First-principles data

Ti11Ir4Zn9 (space group #65) | r²SCAN | volume: 15.6 Å³/atom
IrGaAl4 (space group #141) | r²SCAN | elastic tensor component C11: 149 GPa | elastic tensor component C12: 74.6 GPa | elastic tensor component C13: 81.4 GPa | elastic tensor component C33: 169 GPa | elastic tensor component C44: 62.2 GPa | elastic tensor component C66: 66.6 GPa
MoCo2Rh (space group #63) | r²SCAN | K0: 245 GPa
RbAgSnBr4 (space group P21/m) | r2SCAN+rVV10 | tin 5p occupation number per atom: 1.5 | bromine 4p occupation number per atom: 5.5 | mean energy of the filled bromine 4p states measured from the valence band edge: -2.00 eV
Ba8Rh3Ag2 (space group #12) | r²SCAN | avg. Bader vol. (Ba): 39.3 Å³ | avg. Bader vol. (Rh): 41.8 Å³ | avg. Bader vol. (Ag): 50.3 Å³
Ti2Co7 (space group #69) | r²SCAN | ρλ figure of merit along the worst transport axis: 23.2 ×10⁻¹⁶ Ω m² | spin polarization P of the electric current: 37 %
CeSmN2 (space group #166) | r²SCAN | volume: 16.2 Å³/atom
FeCo3 (space group #139) | r²SCAN | ρλ figure of merit along the worst transport axis: 8.25 ×10⁻¹⁶ Ω m² | spin polarization P of the electric current: 49 %